When AlTi4N3 (P63/mmc) is calculated with r2SCAN, Reuss's bound at 300 K, the Reuss bulk modulus K$_{R}$ at room temperature (r2SCAN) is 202.9 GPa. In experiments on it, the bulk modulus is 216 GPa (MAX phase).